DFT results

1. (0001) surface of α-quartz (SiO2) with 9.7 geminal silanol groups per nm², Cl atom (bonded to Mo; one of 4 alike) of intact adsorbed MoOCl4, θ = 0.70 nm⁻²: r²SCAN ΔSCF on r²SCAN+rVV10 geometries (remark: not checked against measurements) Cl 2p3/2 core-level shift with respect to Mo-bound Cl in gaseous MoOCl4 -0.87 eV, initial-state contribution to the chlorine 2p3/2 chemical shift from chlorine bonded to molybdenum in MoOCl4 vapour -0.15 eV, Cl 2p3/2 final-state shift (screening part only) vs. Mo-bonded Cl in MoOCl4(g) -0.72 eV
2. clean Ru(0001), Cl atom (bonded to W) of intact adsorbed WCl5, θ = 0.99 nm⁻²: r²SCAN ΔSCF on r²SCAN+rVV10 geometries (remark: not checked against measurements; at best metastable, as a reacted form is lower; a charge-transfer final state, so the main line may lie higher) Cl 2p3/2 BE shift (after adding the work function of the surface without adsorbates, reference: Cl attached to H in HCl vapor) -4.80 eV, final-state term of ΔBE(Cl 2p3/2) vs. Cl bonded to H in gas-phase HCl, after adding the work function Φ of the adsorbate-free surface -3.87 eV
3. hydroxylated m-HfO2(-111) with terminal and bridging OH coverages of 2.3 and 2.3 nm⁻², Cl atom (bonded to Si, and to Hf of the surface; one of 3 alike) of intact adsorbed Si2Cl6, θ = 0.76 nm⁻²: HSE06 ΔSCF on r²SCAN+rVV10 geometries (remark: not checked against measurements; partly dissociated, with a bond stretched by over 18%; at best metastable, as a reacted form is lower) Cl 2p3/2 core-level shift with respect to Si-bound Cl in gaseous Si2Cl6 -2.87 eV
4. p(2×1)-O/Mo(110) (0.5 ML, threefold hollow), Cl atom (bonded to Mo; one of 2 alike) of intact adsorbed MoO2Cl2, θ = 0.89 nm⁻²: r²SCAN ΔSCF on r²SCAN+rVV10 geometries (remark: not checked against measurements; partly dissociated, with a bond stretched by over 18%) Cl 2p3/2 BE shift (after adding the work function of the surface without adsorbates, reference: Cl attached to Mo in MoO2Cl2 vapor) -3.54 eV, Cl 2p3/2 BE shift, initial-state part (adsorbate-free surface WF added, reference: Cl bonded to Mo in gas-phase MoO2Cl2) -1.07 eV, final-state term of ΔBE(Cl 2p3/2) vs. Cl bonded to Mo in gas-phase MoO2Cl2, after adding the work function Φ of the adsorbate-free surface -2.47 eV
5. Ir(111) with one fcc-bound O atom per four top-layer Ir atoms (2×2 periodicity), Cl atom (bonded to Si; one of 2 alike) of intact adsorbed SiH2Cl2, θ = 0.98 nm⁻²: PBEsol ΔSCF on r²SCAN+rVV10 geometries (remark: not checked against measurements; at best metastable, as a reacted form is lower) Cl 2p3/2 BE shift (after adding the work function of the surface without adsorbates, reference: Cl attached to Si in SiH2Cl2 vapor) -1.06 eV
6. bare α-Al2O3(0001), Cl atom (bonded to Al of the surface; Cl-surface Al 2.12 Å) of the adsorbed product of the step HfCl3* → HfCl2* + Cl* (earlier: HfCl4 dissociates at its bond to Cl), coverage 0.73 per nm²: r²SCAN ΔSCF on r²SCAN+rVV10 geometries (remark: not checked against measurements; the product may have lower forms) Cl 2p3/2 core-level shift with respect to Hf-bound Cl in gaseous HfCl4 -3.33 eV, initial-state contribution to the chlorine 2p3/2 chemical shift from chlorine bonded to hafnium in HfCl4 vapour -2.93 eV, Cl 2p3/2 final-state shift (screening part only) vs. Hf-bonded Cl in HfCl4(g) -0.40 eV
7. bare Si(100), with buckled dimers (p(2×2)), Cl atom (in C2H6ClSi; bonded to Si) of reacted SiMe2Cl2 (split into C2H6ClSi (on Si) and Cl (on Si)), coverage 0.85 per nm²: r²SCAN ΔSCF on r²SCAN+rVV10 geometries (remark: not checked against measurements; other products may be lower) core-level Cl 2p3/2 binding-energy shift (relative to Cl bonded to Si in gaseous SiMe2Cl2) -1.39 eV, initial-state part of the Cl 2p3/2 shift (relative to Cl bonded to Si in gaseous SiMe2Cl2) 0.44 eV, final-state (screening) part of the Cl 2p3/2 shift (relative to Cl bonded to Si in gaseous SiMe2Cl2) -1.83 eV